{"formula": "tetragonal CsAuBr3 perovskite", "sg": "I4/mmm", "case": "-2.4% biaxial strain in the (001) plane", "xc": "LDA", "direction-averaged hole mass mh (harmonic mean) [mₑ]": 0.137}
{"formula": "TiPtS3Se", "sg": "Pm", "xc": "rev-vdW-DF2", "G_VRH [GPa]": 25.83, "polycrystalline Young's modulus (Hill) [GPa]": 64.17, "Poisson's ratio (Voigt–Reuss–Hill average)": 0.242}
{"formula": "tetragonal BeCd3Te4", "sg": "I-42m, no. 121", "case": "[100]–[001] shear strain: +2.25%", "xc": "LC-ωPBE", "calculated smallest direct gap [eV]": 6.333}
{"formula": "hexagonal NaNbSe2", "sg": "P-6m2, no. 187", "xc": "MACE-MPA-0 (machine-learned potential)", "G_VRH [GPa]": 42.01, "polycrystalline Young's modulus (Hill) [GPa]": 105.5, "C11 [GPa]": 155.4, "C12 [GPa]": 59.68, "C13 [GPa]": 31.28, "C33 [GPa]": 108.7}
{"formula": "RuRh2Ga3", "sg": "P4/mmm", "xc": "r2SCAN", "density of states N(E) averaged over approximately EF ± 0.2 eV [states/eV per atom]": 0.273}
{"formula": "orthorhombic Mg2PN3", "sg": "Cmc21, no. 36", "case": "(100) in-plane biaxial strain of +2.4%, no out-of-plane cell relaxation", "xc": "r2SCAN", "calculated smallest direct gap [eV]": 4.880}
{"formula": "trigonal SnTe2", "sg": "P-3m1, no. 164", "xc": "MACE-MPA-0 (machine-learned potential)", "remark": "doubtful: it includes the strain energy of another functional's geometry", "formation enthalpy [eV per atom]": -0.15}
{"formula": "monoclinic Ag7Pb3", "sg": "C2/m, no. 12", "case": "at p = 2.5 GPa", "xc": "r2SCAN", "V/N [Å^3/atom]": 20.1}